First-principles data

Within r2SCAN, Ag2B2TeS2Se [C2] (+1.2% biaxial strain in the (001) plane) is found to have a total (electronic + ionic) dielectric constant of 12.
Bi1 Br2 Ca4 P1 [P2/m] was studied in DSH, where its calculated band gap E<sub>g</sub> equals 1.7 eV.
the sodium lithium gallium iodide Na<sub>2</sub>LiGaI<sub>4</sub> [I4/mmm, No. 139] was studied in HISS+SOC, where its softest optical mode frequency at q = 0 (negative if unstable) equals -89.72 cm⁻¹.
the yttrium scandium indium nitride YSc<sub>2</sub>InN<sub>4</sub> [I4/mmm, No. 139] (-1% axial strain in the [110] direction) was studied in evGW0@r²SCAN, where its calculated direct gap E<sub>g</sub>,dir equals 1.732 eV.
Ga<sub>4</sub>P<sub>2</sub>AsSb [P-4m2, No. 115] was studied in MGGAC, where its directional harmonic mean hole mass ⟨1/m<sub>h</sub>*⟩⁻¹ equals 0.231 mₑ.
the Y-Cu-Zn compound YCu<sub>4</sub>Zn<sub>2</sub> [I4/mmm, No. 139] (biaxially strained by +0.75% in the (001) plane) was studied in SevenNet-0 (machine-learned potential), where its volume equals 15 Å³/atom.
the strontium scandium niobium oxide Sr<sub>2</sub>ScNbO<sub>6</sub> [Fm-3m, No. 225] (constrained to the Sr<sub>2</sub>AlNbO<sub>6</sub> lattice) was studied in r2SCAN, where its calculated direct gap E<sub>g</sub>,dir equals 3.501 eV.
Within PBEsol+DMFT, the Ta-Zr-Cr-Ru compound TaZrCrRu [P4mm, No. 99] (constrained to the TaNbCrRu lattice) is found to have a calculated band gap E<sub>g</sub> of 0.0 eV.
Ca2SeF2 [I4/mmm] was studied in PBEsol, where its volume equals 17 Å³/atom.
WTiS<sub>2</sub>Te<sub>2</sub> [P-6m2, No. 187] was studied in rVV10, where its VRH shear modulus G equals 23.12 GPa, its Hill-averaged Young's modulus equals 59.45 GPa, its stiffness matrix element C11 equals 128.2 GPa, its stiffness matrix element C12 equals 36.05 GPa, its stiffness matrix element C13 equals 19.36 GPa and its stiffness matrix element C33 equals 53.30 GPa.
Within r2SCAN, the gallium aluminum phosphide GaAl<sub>5</sub>P<sub>6</sub> [P3m1, No. 156] is found to have a softest optical mode frequency at q = 0 (negative if unstable) of 60.79 cm⁻¹, a lattice thermal conductivity (κ<sub>xx</sub> + κ<sub>yy</sub> + κ<sub>zz</sub>)/3 at 300 K of 55.23 W m-1 K-1, a κ<sub>L</sub> perpendicular to c at 300 K of 66.99 W m-1 K-1 and a directionally averaged lattice thermal conductivity at 300 K without isotope scattering of 55.86 W m-1 K-1.
the calcium silver phosphide CaAg<sub>4</sub>P<sub>2</sub> [Cmmm, No. 65] was studied in r2SCAN, where its volume equals 18 Å³/atom.
the zinc silicide Zn<sub>3</sub>Si [Pmmm, No. 47] (constrained to the Cu<sub>3</sub>Si lattice) was studied in LDA, where its N(E) within ~0.2 eV of E<sub>F</sub> equals 0.264 states/eV per atom, its mean magnitude of the group velocity on the Fermi surface equals 13.69 10⁵ m/s, its unscreened plasma energy averaged over polarisation directions equals 12.09 eV and its (ρλ)_avg over directions equals 5.564 10⁻¹⁶ Ω m².
Within mBEEF, the tin sulfide SnS<sub>2</sub> [Fd-3m, No. 227] is found to have a volume of 24 Å³/atom.
Hg<sub>4</sub>SeTe<sub>3</sub> [P3m1, No. 156] was studied in Stillinger-Weber (force field) (remark: without LO-TO splitting), where its highest phonon wavenumber at q = 0 (without LO–TO splitting) equals 202 cm⁻¹.
stannite-type ZnCu<sub>2</sub>GeTe<sub>4</sub> (-4.5% axial strain in the [110] direction) was studied in MACE-MPA-0 (machine-learned potential) (remark: without LO-TO splitting), where its highest phonon wavenumber at q = 0 (without LO–TO splitting) equals 204 cm⁻¹.
the Mg-Mo-Pt compound Mg<sub>2</sub>MoPt<sub>3</sub> [P4/mmm, No. 123] was studied in MACE-MPA-0 (machine-learned potential), where its VRH shear modulus G equals 81.69 GPa, its Hill-averaged Young's modulus equals 211.0 GPa, its stiffness matrix element C11 equals 289.9 GPa, its stiffness matrix element C12 equals 93.61 GPa, its stiffness matrix element C13 equals 132.7 GPa and its stiffness matrix element C33 equals 221.7 GPa.
Ga<sub>2</sub>BSb<sub>3</sub> [P3m1, No. 156] was studied in PBEsol, where its bulk modulus K equals 62 GPa.
Within PET-OMAD-S (machine-learned potential), Nb<sub>4</sub>AsP<sub>3</sub> [C2, No. 5] is found to have a volume of 16 Å³/atom.
the Co-Ni-Al compound Co<sub>2</sub>NiAl [P4/mmm, No. 123] (-3% axial strain along [110] at fixed cross-section) was studied in HSE06, where its N(E) within ~0.2 eV of E<sub>F</sub> equals 0.266 states/eV per atom, its spin polarization near the Fermi level equals 1.05 %, its highest spin magnetic moment among all atomic sites equals 1.964 μ_B, its strain energy E<sub>s</sub> equals 14.08 meV atom⁻¹ and its uniaxial stress σ (positive in tension) equals -13.62 GPa.
Within PET-OMAD-S+D3(BJ) (machine-learned potential), AlGa<sub>2</sub>NP<sub>2</sub> [I-4m2, No. 119] is found to have a VRH shear modulus G of 50.93 GPa, a Hill-averaged Young's modulus of 132.2 GPa, a stiffness matrix element C11 of 187.6 GPa, a stiffness matrix element C12 of 50.09 GPa, a stiffness matrix element C13 of 89.22 GPa and a stiffness matrix element C33 of 149.7 GPa.
Within HSE06, ZnAgCuGeS<sub>4</sub> [I-4, No. 82] ([110], [001] shear strain component = +1.12%) (remark: without LO-TO splitting) is found to have a highest phonon wavenumber at q = 0 (without LO–TO splitting) of 380 cm⁻¹.
Within mTASK, Heusler Co<sub>2</sub>TiGe (biaxially strained by +1% in the (110) plane) (remark: doubtful) is found to have a N(E) within ~0.2 eV of E<sub>F</sub> of 0.168 states/eV per atom, a mean magnitude of the group velocity on the Fermi surface of 4.926 10⁵ m/s, a spin polarization near the Fermi level of 99.69 % and a highest spin magnetic moment among all atomic sites of 1.356 μ_B.
Hg<sub>3</sub>MgS<sub>2</sub>Te<sub>2</sub> [R3m, No. 160] was studied in vdW-DF2, where its volume equals 34 Å³/atom.
the Ti-Mn compound Ti<sub>3</sub>Mn [Immm, No. 71] (under 6 GPa) was studied in r²SCAN+rVV10, where its N(E) within ~0.2 eV of E<sub>F</sub> equals 0.726 states/eV per atom and its mean magnitude of the group velocity on the Fermi surface equals 3.140 10⁵ m/s.
Within HSE06, NaGaSe2 [P-3m1] is found to have a conduction-band effective mass of 0.38 mₑ.
SrPbBr3Cl [Pmm2] was studied in PBEsol (remark: doubtful), where its one-third of the trace of the high-frequency dielectric tensor equals 4.380 and its directionally averaged long-wavelength refractive index equals 2.093.
Fr2LuInI6 [Fm-3m] was studied in HSE06 (remark: without LO-TO splitting), where its highest phonon wavenumber at q = 0 (without LO–TO splitting) equals 125 cm⁻¹.
the Ba-Au-Ga compound BaAu<sub>2</sub>Ga [R-3m, No. 166] (constrained to the BaCu<sub>2</sub>Ga lattice) was studied in r2SCAN, where its N(E) within ~0.2 eV of E<sub>F</sub> equals 0.441 states/eV per atom, its mean magnitude of the group velocity on the Fermi surface equals 7.464 10⁵ m/s, its unscreened plasma energy averaged over polarisation directions equals 6.036 eV, its Drude plasma frequency for light polarized in the basal plane equals 7.089 eV, its (ρλ)_avg over directions equals 12.43 10⁻¹⁶ Ω m² and its (ρλ)_ab equals 9.366 10⁻¹⁶ Ω m².
the Y-Fe-Zn compound Y<sub>3</sub>FeZn<sub>2</sub> [P4/mmm, No. 123] was studied in PET-OMat-S (machine-learned potential), where its bulk modulus K equals 45 GPa.
Within PBEsol, AgF<sub>2</sub>H [P6<sub>3</sub>/mmc, No. 194] ([1-100], [0001] shear strain component = +3%) is found to have a calculated band gap E<sub>g</sub> of 1.4 eV.
Na3WO3F3 [R3] was studied in Hartree-Fock, where its bulk modulus K equals 48 GPa.